crystal	space group	theory	result
YZrSbO6	No. 163	r2SCAN meta-GGA	number of electrons in occupied 4d states per Y atom 1.0; barycentre of the filled part of the Y 4d band referenced to the valence band edge E_v -2.38 eV; number of electrons in occupied 4d states per Zr atom 1.7; barycentre of the filled part of the Zr 4d band referenced to the valence band edge E_v -2.76 eV; number of electrons in occupied 5s states per Sb atom 0.7; barycentre of the filled part of the Sb 5s band referenced to the valence band edge E_v -7.24 eV
La2TeI2	R-3m	r2SCAN+rVV10	number of electrons in occupied 5d states per La atom 2.2; number of electrons in occupied 4f states per La atom 0.2; occupied La 4f band centre relative to E_F -2.26 eV; number of electrons in occupied 5s states per Te atom 1.5; occupied Te 5s band centre relative to E_F -12.37 eV; number of electrons in occupied 5p states per Te atom 4.2
sodium nickel rhodium oxide (Na2NiRhO4)	No. 10	r2SCAN+U	number of electrons in occupied 3d states per Ni atom 8.2; occupied Ni 3d band centre relative to E_F -3.35 eV; number of electrons in occupied 4d states per Rh atom 7.1; occupied Rh 4d band centre relative to E_F -3.08 eV; number of electrons in occupied 2p states per O atom 5.1; occupied O 2p band centre relative to E_F -3.73 eV
Fe-Pt-Cu compound Fe3Pt3Cu2	No. 71	r2SCAN meta-GGA	number of electrons in occupied 3d states per Fe atom 6.5; occupied Fe 3d band centre relative to E_F -3.38 eV; number of electrons in occupied 5d states per Pt atom 9.1; occupied Pt 5d band centre relative to E_F -3.79 eV; number of electrons in occupied 3d states per Cu atom 9.7; occupied Cu 3d band centre relative to E_F -2.90 eV
magnesium zirconium titanium sulfide (MgZrTi3S8)	No. 166	r2SCAN meta-GGA	number of electrons in occupied 4d states per Zr atom 2.7; number of electrons in occupied 3d states per Ti atom 2.6; occupied Ti 3d band centre relative to E_F -3.35 eV; number of electrons in occupied 3p states per S atom 4.7; occupied S 3p band centre relative to E_F -3.69 eV
barium ytterbium rhenium oxide (Ba2YbReO6)	No. 225	r2SCAN meta-GGA	number of electrons in occupied 5p states per Ba atom 5.9; occupied Ba 5p band centre relative to E_F -13.18 eV; number of electrons in occupied 5d states per Yb atom 1.2; occupied Yb 5d band centre relative to E_F -4.68 eV; number of electrons in occupied 4f states per Yb atom 13.3; occupied Yb 4f band centre relative to E_F -1.20 eV
LaAsSe3	No. 62	r2SCAN meta-GGA	number of electrons in occupied 4p states per Se atom 4.4; barycentre of the filled part of the Se 4p band referenced to the valence band edge E_v -2.94 eV
Sc-Rh-Ga compound Sc11Rh4Ga9	No. 65	r2SCAN meta-GGA	number of electrons in occupied 3d states per Sc atom 1.8; occupied Sc 3d band centre relative to E_F -2.01 eV; number of electrons in occupied 4d states per Rh atom 8.4; occupied Rh 4d band centre relative to E_F -2.86 eV; number of electrons in occupied 4s states per Ga atom 1.2; occupied Ga 4s band centre relative to E_F -6.52 eV